DFT results

Compound & Symmetry & System & Method & Remark & E$_{rel}$ (q = +5, from the q = +4 geometry) [eV] & Huang–Rhys S of the final charge state +5 after a vertical transition at the geometry of charge state +4 & Effective mode energy in charge state +5, one-dimensional +5/+4 configuration coordinate [meV] & E$_{rel}$ (q = +4, from the q = +5 geometry) [eV] & Huang–Rhys S of the final charge state +4 after a vertical transition at the geometry of charge state +5 & Effective mode energy in charge state +4, one-dimensional +5/+4 configuration coordinate [meV] \\
\hline
monoclinic HfO2 & P21/c & Te on O's site, on the O site with 4 Hf neighbours at a mean 2.20 Å, net spin 1 μB at charge +5 and 0 μB at charge +4, in a metastable form at charge +5 & DD-r²SCAN & it has rearranged away from the named sites; one charge is never the lowest (negative U); an unsure charge correction; such values missed their lab check & 0.95 & 33 & 23 & 1.18 & 41 & 24 \\